a-InGaZnO₄, In atom (bonded to 6 O; 3.62 Å from the defect) at an O vacancy (charge +2; the missing O was bonded to 2 Ga and 1 Zn; nearest metals Ga at 2.3 Å, Zn at 2.4 Å, Ga at 2.4 Å, Ga at 3.1 Å and In at 3.5 Å); HSE06 on r²SCAN geometries (remark: such values missed their lab check, which had only other elements; a learned potential made the glass); quadrupole coupling C_Q of ¹¹⁵In 191 MHz
a-In₂O₃, In atom (bonded to 6 O; 2.66 Å from the defect) (the lower in coupling of 2 such) at an O vacancy holding two H (charge +2; as one H on metal and a hydroxyl; the missing O was bonded to 4 In; nearest metals In at 2.0 Å, In at 2.3 Å, In at 2.4 Å, In at 3.0 Å and In at 3.7 Å); DFT (r2SCAN) (remark: such values missed their lab check, which had only other elements; a learned potential made the glass); quadrupole coupling C_Q of ¹¹⁵In -166 MHz; field-gradient asymmetry η 0.38
amorphous InGaO_x (In/Ga = 3/1), In atom (bonded to 6 O at 2.08 to 2.34 Å) (the higher in coupling of 2 such), defect-free, melt-quenched sample 4; DFT (r2SCAN) (remark: such values missed their lab check, which had only other elements; a learned potential made the glass); quadrupole coupling C_Q of ¹¹⁵In 157 MHz; field-gradient asymmetry η 0.72